Computed values

Formula & System & Functional & Remark & Result \\
\hline
OH-terminated amorphous SiO$_2$ (4.1 OH nm⁻²) & bis(ethylcyclopentadienyl)ruthenium adsorbed on a full inhibitor layer of butylphosphonic acid (bound by BuPO3H2 + OH* → PC4H10O3* + H2O; 3.4 per nm²), 1.45 nm² cell, gas at 10 Pa & transition-state theory on ωB97M-V//r2SCAN+rVV10 & not checked against measurements; one patch of a glass that a learned potential made; the slab has a lower form; with estimated vibrations & log10 of the equilibrium fractional coverage by the intact molecule at 250 °C, ignoring reactions -6.9 \\
clean (110) surface of tungsten & tetraisopropoxohafnium adsorbed on a full inhibitor layer of acetic acid (bound by AcOH → C2H3O2* + ½ H2; 7.4 per nm²), less one molecule per cell,, 1.48 nm² cell, gas at 10 Pa & transition-state theory on r2SCAN+rVV10 & not checked against measurements; with estimated vibrations & log10 of the equilibrium fractional coverage by the intact molecule at 250 °C, ignoring reactions -9.5 \\
amorphous Si$_3$N$_4$, surface groups: 4.3 NH$_2$/nm² + 4.3 NH/nm² & MoO2Cl2 adsorbed on a full inhibitor layer of 1,2-ethanedithiol (bound by ethanedithiol + NH2* → C2H5S2* + NH3; 3.4 per nm²), less one molecule per cell,, 1.16 nm² cell, gas at 10 Pa & transition-state theory on HSE06-D3(BJ)//r2SCAN+rVV10 & not checked against measurements; one patch of a glass that a learned potential made; the reference layer relaxed to a lower form; the slab has a lower form; with estimated vibrations & log10 of the equilibrium fractional coverage by the intact molecule at 400 °C, ignoring reactions -6.6 \\
clean (0001) surface of ruthenium & tetraisopropoxohafnium adsorbed on a full inhibitor layer of butanethiol (bound by BuSH → C4H9S* + ½ H2; 5.7 per nm²), 1.57 nm² cell, gas at 10 Pa & transition-state theory on r2SCAN+rVV10 & not checked against measurements; with estimated vibrations & log10 of the equilibrium fractional coverage by the intact molecule at 250 °C, ignoring reactions -8.7 \\